Simulation summary

the GaGeLiN4Si(010) surface (No. 7) was studied in r2SCAN meta-GGA, where its ionization energy equals 5.41 eV. Within r2SCAN+rVV10, Cu2NiS6W (No. 194) is found to have a formation energy of -0.36 eV/atom. IrO4Sr (No. 13) was studied in HSE06 hybrid DFT, where its computed band gap equals 2.17 eV. Within r2SCAN meta-GGA, FeB2 (iron diboride) (No. 141) is found to have a net magnetic moment of 0.95 μB/atom. Mg3Se5Ti (No. 115) was studied in r2SCAN+rVV10, where its computed band gap equals 0.71 eV. Mn2S5Sc2 (No. 12) was studied in r2SCAN+rVV10, where its volume equals 19.4 Å³/atom. Within r2SCANh, B2Be7C3 (No. 186) is found to have a formation energy of -0.02 eV/atom. The (001) surface of Cr5Mn4FeH10 (P4/m) was studied in r2SCAN meta-GGA, where its surface energy equals 1.46 J/m2. Within r2SCAN meta-GGA, F8HfMn (No. 131) is found to have a formation energy of -3.29 eV/atom. Within r2SCAN meta-GGA, the (011) surface of VCrGaN (Pnma) is found to have a work function of 4.16 eV. Ge3N4Zn3 (No. 1) was studied in r2SCAN meta-GGA, where its density equals 6.08 g/cm³, its energy above competing phases equals 59 meV/atom, its cohesive energy equals 3.73 eV/atom and its states at Fermi level equals 0.04 per eV per atom. Within AFQMC on cohesion (against r2SCAN), B2Be3Si (No. 122) is found to have a correction by AFQMC to the cohesive energy of -0.23 eV per atom.